First-principles data

## C₆Cl₂N₂S₄ [P2₁/c, #14], at 4 GPa
r2SCAN+D3(BJ) results
calculated bandgap energy: 0.54 eV

## AgSr₂O₂Br [R3̄m, #166]
hybrid DFT (HSE06) results
calculated bandgap energy: 4.20 eV